{"compound": "B4 Mn3", "space_group": "Immm", "method": "r2SCAN meta-GGA", "remark": "without LO-TO splitting", "top zone-centre optical mode [cm-1]": 884}